With DFT-r2SCAN, we obtain for an O atom (bonded to 4 Zn; 2.49 Å from the defect) at an O vacancy with one H 2.5 Å away (charge -1; as H on metal; the missing O was bonded to 1 Ga and 2 Zn; the metals nearest to the vacant site are Zn at 1.3 Å, Ga at 1.7 Å, Ga at 2.8 Å, Zn at 2.9 Å and Zn at 3.4 Å) in amorphous phase of In-Ga-Zn-O with 1:3:6 cation stoichiometry (remark: not checked against measurements; a learned potential made the glass; metals trap two of the electrons, and in HSE06 such forms are almost never as stable as charge +1; without the cell's charged background, about 0.2 eV higher per unit of positive charge; with the core hole its sign may differ) a ΔEB(O 1s, initial state) with respect to the pristine-film O average of -0.11 eV and an initial-state oxygen 1s core-electron binding energy minus that of the same atom without the defect of -0.11 eV.
Calculations on PtAl₂ (platinum dialuminide) in Fm3̄m (fluorite-type structure, in shear on (110) along [1-10], other stresses relaxed) with DFT-PBEsol (remark: past the peak, where the crystal may have given way; past the first instability in r2SCAN) yield a shear stress (true) at 43.8% applied shear strain of 14.3 GPa.
With harmonic transition-state theory on RPBE//rev-vdW-DF2, we obtain for the reaction MoF₅* → MoF₄* + F* on Si-terminated tetragonal MoSi₂(112) precovered with 3.2 N(CH₃)₂ per nm² (1.24 nm² cell) (remark: no saddle, as the path falls straight to the products; may be too fast, as any rise to the separated fragments isn't counted; further bonds break past the saddle) a log10 of the reactive uptake coefficient at 300 °C, excluding site blocking by the layer of 0.0.
With DD-PBE0 on HSE06 geometries, we obtain for the complex formed by Si on the Hf site and Si on the Hf site (Si(Hf)–Si(Hf)) in hafnon (hafnium(IV) silicate) (charge -1, spin 1/2, about C1 symmetry, nucleus: Hf with 8 O at 2.06 to 2.31 Å, 3.19 Å from the atom with the most spin) (remark: this charge is never the stable one; the isotropic part lacks core polarization) a ¹⁷⁷Hf isotropic hyperfine parameter a_iso of 1.16 MHz and an axial part (A∥ − A_iso)/2 of the ¹⁷⁷Hf hyperfine tensor of 0.16 MHz.
With DFT-r2SCAN, we obtain for a vacancy on the O sublattice (V(O)) in cubic scandium sesquioxide in Ia3̄ (net spin 0 μB at charge +2 and 1 μB at charge +1) (remark: such values missed their lab check) a full width at half maximum of the emission band at 0 K for electron capture at charge +2 of 0.54 eV and a 0 K emission peak width (FWHM) for capture of a VBM hole by the +1 charge state of 0.55 eV.
With PW6B95-D3(BJ)//ωB97X-D3(BJ), we obtain for the gas-phase reaction Hf(MeCp)2(CH3)2 + SiH(NH2)3 → HfH(MeCp)(CH3)2 + Si(NH2)3(cyclo[C(CH3)CHCHCHCH]) (second reactant: a molecular model of a hydride on nitride; surface modeled: silicon nitride) (remark: not checked against measurements) an enthalpy of reaction at 298 K of 205.8 kJ mol⁻¹.
Calculations on the bond scission HCHO(a) → CH₂(a) + O(a) on Mo(110) with an ethylbenzene adlayer of 1.7 molecules/nm² (1.75 nm² cell, PhEt: ethylbenzene) with RPBE//rev-vdW-DF2 (remark: the search may have missed a lower arrangement of the layer; the clean surface's cell may differ in width) yield a TS energy shift, covered minus clean surface, gas-referenced of 0.33 eV.
With DFT-r2SCAN, we obtain for the complex formed by a Zn dopant on a Cu site and a H interstitial defect (Zn(Cu)–Hᵢ) in Cu₂O (red copper oxide) in Pn3̄m (in its lowest form at each charge) (remark: the supercell may bias an open shell's anisotropy; not checked against measurements) a lowest principal value of the elastic dipole tensor for q = -1, EF = E_VBM (positive = expansive) of -8.1 eV, an elastic dipole P_mid (intermediate eigenvalue, positive for outward expansion of the crystal), charge -1, EF = VBM of -6.0 eV and a maximum eigenvalue of the elastic dipole tensor Pij for q = -1 and EF = E_VBM (positive = expansive) of -3.4 eV.
With RPBE//rev-vdW-DF2, we obtain for Cl transfer to the surface (SiCl₄* → SiCl₃* + Cl*) on the Si-terminated TaSi₂(101̄2) slab with a preadsorbed F layer of 15.7 atoms nm⁻² (1.53 nm² cell) (remark: the layer has a lower arrangement that the search missed; the barrier may be far too high, as the path may not begin at the reactant's lowest pose; the surface itself rearranges; counts from the reactant's rearranged layer; the top may be too high, as its layer is in a higher form than the reactant's; the search may have missed a lower arrangement of the layer; may include a further rebuilding of the surface) an apparent activation energy relative to the gas-phase reactant of 3.19 eV.
Calculations on gaseous MoF5(NHtBu) (name: (tert-butylamido)pentafluoromolybdenum) with binary-encounter-Bethe (BEB) theory on G0W0 levels//ωB97X-D3(BJ) (remark: not checked against measurements) yield a k_ion (Maxwellian electrons, kBT = 2 eV) of 1.6e-16 m³/s, a k_ion (Maxwellian electrons, kBT = 3 eV) of 2e-15 m³/s, a k_ion (Maxwellian electrons, kBT = 5 eV) of 1.8e-14 m³/s and a k_ion (Maxwellian electrons, kBT = 10 eV) of 1.2e-13 m³/s.
Calculations on Mg diffusion along the coincidence interface of Rh(111) with Al-terminated α-Al2O3(0001) (matched at 3:1 surface cells, rotated by 30°, Al2O3 strained by -2.2% and -2.2%) with RPBE (remark: the same calculation in r2SCAN missed its lab check; an idealized interface; the cell's two interfaces act on each other across the thin layer) yield a segregation energy referenced to the solute's lowest-energy site in bulk Rh (negative values favor segregation) of -0.57 eV.
Calculations on loss of one H atom from adsorbed CH₃CH₂CH₃ to the surface, forming CH₃CHCH₃* and H*, on Al-terminated NiAl(100) with harmonic transition-state theory on RPBE//rev-vdW-DF2 yield a log10 of the backward rate constant in site⁻¹ s⁻¹ at 300 °C and unit coverages of 0.7 and a log10 of the reaction probability per gas-surface collision at 300 °C of -13.7.
With DFT-r2SCAN, we obtain for interstitial H near the Si₂N₂O/Si(001) interface (0.5 Å into the Si from interface 1, bonded to 1 Si at charge +1, bonded to 1 Si at charge -1, Fermi level at the VBM of Si, against H2 molecules) (remark: one site in one model; includes a wider rearrangement of the stack; not checked against measurements) a formation energy (q = +1) of 0.25 eV.
With LAK with a full core hole on r2SCAN geometries, we obtain for a hydroxyl's O at interstitial H (charge +1) in amorphous InGaZnO₄ quenched at 3 K/ps (remark: such values missed their lab check; a learned potential made the glass; some sites include a lasting rearrangement of the glass) an O K-edge XAS onset energy averaged over 33 sites (at a cross section of 0.25 Mb, broadened by 1 eV, aligned to the experimental ZnO peak) of 533.53 eV, a 33-site minimum of the O K-shell photoabsorption threshold Eth (0.25 Mb crossing, 1 eV smearing, calibrated to the experimental ZnO peak position) of 532.86 eV, a max E_onset of the O K edge (33 sites, σ_abs = 0.25 Mb, broadening 1 eV, aligned to exp. ZnO peak) of 534.14 eV, a standard deviation (1σ) of the O K-edge absorption onset over 33 sites of 0.35 eV, a photon energy at which the O K-edge absorption cross-section rises to 0.25 Mb (mean of the 3 sites where the absorber is bonded to 2 In, 1 eV broadening, calibrated on the experimental ZnO peak) of 533.29 eV and a site-averaged oxygen K-edge X-ray absorption onset for the 5 atoms bound to 2 indium and 1 zinc (taken at 0.25 Mb after 1 eV broadening and calibration to the experimental peak of ZnO) of 533.42 eV.
Calculations on CoFe in Pm-3m (in shear on (110) along [001], other stresses relaxed) with DFT-PBEsol yield an interatomic distance of the most elongated Co-Fe neighbor pair at 17.5% applied shear strain of 2.685 angstrom.
Calculations on an N atom (in C8H24N4Ta; bonded to 2 C and Ta, and to Zr of the surface; one of 2 alike) of the adsorbed product of the step O-H* + Ta(NMe2)5 → O-Ta(NMe2)4* + HNMe2 on hydroxylated monoclinic ZrO2(001), with 7.5 bridging OH per nm² (coverage 0.93 per nm²) with r2SCAN ΔSCF on r2SCAN+rVV10 geometries (remark: not checked against measurements; the product may have lower forms) yield a N 1s core-level shift vs. N bonded to 2 C and Ta in gas-phase Ta(NMe2)5, averaged over 5 such atoms of -0.26 eV, a N 1s ΔEi, initial-state part, relative to N bonded to 2 C and Ta in gaseous Ta(NMe2)5, averaged over 5 such atoms of 0.82 eV and a screening contribution to the N 1s binding-energy shift relative to N bonded to 2 C and Ta in pentakis(dimethylamido)tantalum vapour, averaged over 5 such atoms of -1.08 eV.
Calculations on the aqueous cleavage of the Si-O bond of Si(OH)3-OCH3 (a cluster model of deposited SiO2) by water (helped by H3PO4) (3 further explicit waters, etchant at 1 mol/L, associative path) with ωB97M-V/SMD//B3LYP-D4 (remark: this method missed its lab check; the change with temperature is unreliable) yield a Gibbs free energy of activation ΔG‡ at 80 °C for the greatest climb from the reactants or any previously reached minimum of 81.8 kJ mol⁻¹, a log₁₀(k_TST/s⁻¹) per bond (80 °C, [etchant] = 1 M) of 0.8, a Gibbs free energy of activation ΔG‡ at 160 °C for the greatest climb from the reactants or any previously reached minimum of 99.8 kJ mol⁻¹ and a log₁₀(k_TST/s⁻¹) per bond (160 °C, [etchant] = 1 M) of 0.9.
Calculations on an F atom (bonded to P; F-P 1.54 Å; one of 3 alike) of gaseous phosphorus pentafluoride (PF5) (isolated molecule) with all-electron r2SCAN ΔSCF on r2SCAN+rVV10 geometries yield a F 1s BE shift (reference: F attached to H in HF vapor) of 0.93 eV.
Calculations on an O atom (bonded to 1 In and 2 Zn; 2.92 Å from the defect) at an O vacancy holding one H (charge +1; as H on metal; the missing O was bonded to 1 In and 2 Zn; nearest metals Zn at 1.8 Å, In at 2.1 Å, Zn at 2.4 Å, Zn at 3.4 Å and Zn at 3.5 Å) in amorphous In-Zn-O with In:Zn = 1:1 with LAK on r2SCAN geometries (remark: such values missed their lab check; a learned potential made the glass; the structure isn't a minimum in HSE06) yield a NQCC C_Q for ¹⁷O of 4.42 MHz.
With DFT-r2SCAN, we obtain for Ti on Ga's site near the interface of amorphous HfO2 on amorphous InGa3Zn2O8 (0.5 Å into the amorphous InGa3Zn2O8 from interface 2, at a site bonded to 4 O) (remark: one site in one model; shallow levels aren't counted; includes a wider rearrangement of the stack) a stable charge q between the valence and conduction band edges of a-InGa₃Zn₂O₈ of 1 e.
Calculations on isolated Mo_ad on pseudomorphic Mo_2ML/Ru(0001) with DFT-PBEsol (remark: not checked against measurements; the adatom is partly embedded, or the surface buckles under it; probably depends on the cell's size; the added element's arrangement is assumed) yield an Ed (hopping, easiest direction) of 0.352 eV.
Calculations on the band of the symmetric C-H stretch of CH3 bonded to N (6 modes per cell) at the reacting site after the step B-O-H* + Hf(NMe2)4 → B-O-Hf(NMe2)3* + HNMe2 (earlier: BCl3 binds at O-H and loses Cl as HCl, then H2O replaces the grafted group's Cl with OH, releasing HCl (twice)) on Q³ α-cristobalite SiO₂(101) surface (4.9 SiOH nm⁻²) (1.6 nm² cell) with rev-vdW-DF2 (remark: such values missed their lab check in r2SCAN+rVV10; the product may have lower forms) yield a mean harmonic wavenumber weighted by IR intensity of 2858 1/cm.
With r2SCAN+rVV10 on r2SCAN geometries, we obtain for an interstitial Fe in organosilicate glass (SiCOH) with CH₂ making up a quarter of the inter-silicon bridges (mean over cells' lowest sites) (remark: not checked against measurements; the glass is a bond-switching model) a trap level Et − Ev (+2/+1) of 1.36 eV, a trap level Et − Ev (+1/0) of 2.55 eV and an acceptor ionization energy (0/-1) of 4.20 eV.
Calculations on an O atom (bonded to 3 In at 2.08 to 2.15 Å) in amorphous In-Zn-O with In:Zn = 5:1 (defect-free, quenched sample 6) with HSE06 on r2SCAN geometries (remark: such values missed their lab check; a learned potential made the glass; the sign means little, as η is near 1) yield a NQCC C_Q for ¹⁷O of 2.88 MHz.
Calculations on the recoil ejection of Cl from the surface of (111)-oriented Si slab with one Si-H bond per top atom, to which 3.5 HCl per nm² is then added (kick along the outward normal to the Cl atom, which has 1 Cl-Si bond to the surface and is outermost, 1.15 nm² cell at 0 K, one trajectory after a recoil of 4.271 eV) with r2SCAN molecular dynamics yield a net potential-energy increase ΔEp after 10.65 fs of 0.50 eV, a net potential-energy increase ΔEp after 23.34 fs of 1.29 eV, a net potential-energy increase ΔEp after 38.74 fs of 1.92 eV, a net potential-energy increase ΔEp after 71.74 fs of 2.58 eV, a net potential-energy increase ΔEp after 124.54 fs of 3.04 eV and a net potential-energy increase ΔEp after 210.34 fs of 3.10 eV.
With DFT-HSE06, we obtain for Ti_Mo in free-standing monolayer 2H-MoS₂ under 4% biaxial tensile strain a maximum stable charge state of 0.00 e and a q_min (stable charge states) of -1 e.
With DFT-PBEsol, we obtain for Ge at the Ru(0001)/TiN(111) coincidence interface with Ti-terminated TiN (one solute atom per 1.01 nm², matched at 16:13 surface cells, rotated by 13.9°, TiN strained by 0.3% and 0.3%) (remark: the same calculation in r2SCAN missed its lab check; an idealized interface, with no sites tried inside the TiN; the conductor would break within itself first) a Rice-Wang change in work of separation per solute atom, solute on the TiN fracture surface (negative if embrittling) of -0.29 eV.
With harmonic transition-state theory on rev-vdW-DF2, we obtain for the reaction Si3H8* → SiH3SiH2* + SiH3* on Si-terminated C54-TiSi2(111) precovered with 15.4 F per nm² (1.36 nm² cell) (remark: this method missed its lab check on clean surfaces' barriers; the surface itself rearranges; the layer rearranges into a lower form than its reference; an adsorbed state may be short-lived; it may split as it lands; the layer has a lower arrangement that the search missed; counts from the reactant's rearranged layer; the top may be too high, as its layer is in a higher form than the reactant's; may include a further rebuilding of the surface; only an estimate, as no saddle converged) a log10 of the forward rate constant in s⁻¹ at 200 °C of -19.3, a log10 of the forward rate constant in s⁻¹ at 300 °C of -14.2 and a log10 of the forward rate constant in s⁻¹ at 400 °C of -10.6.
Calculations on MgO(111) pre-hydroxylated to 13.1 bridging OH/nm², with 3.3 OH/nm² subsequently displaced by Br (0.92 nm² cell) with r2SCAN+rVV10 yield a highest occupied state of the slab's upper half relative to the vacuum level of -6.37 eV.
With r2SCAN+rVV10, we obtain for an S atom (bonded to 2 H, and to Si of the surface) of intact adsorbed H2S on bare Si₀.₅Ge₀.₅(100) slab with surface dimers buckled in a p(2 × 2) pattern (coverage 0.82 per nm²) (remark: one random arrangement of the alloy; at best metastable, as a reacted form is lower) a minimum S–H bond length of 1.36 angstrom, a longest S-H bond distance of 1.38 angstrom, a S(adsorbate)-Si(surface) bond distance of 2.37 angstrom and a height relative to the topmost heavy atom of the surface before adsorption of 1.4 angstrom.
Calculations on an isolated W adatom on Ta(110) with 25% Pt in the top layer with r2SCAN+rVV10 (remark: this method missed its lab check on metal adatoms; the added element's arrangement is assumed) yield an adatom binding energy relative to the free atom (negative = bound) of -6.459 eV.
With r2SCAN on HSE06 geometries, we obtain for the complex formed by a Mn dopant on a Ga site and a H interstitial defect (Mn(Ga)–Hᵢ) in GaN (gallium mononitride) (charge +1, spin 2, about Cs symmetry) a summed spin population Σρ(Ga) of 0.10 electrons, a summed spin population Σρ(H) of 0.09 electrons, a summed spin population Σρ(Mn) of 3.59 electrons and a summed spin population Σρ(N) of 0.23 electrons.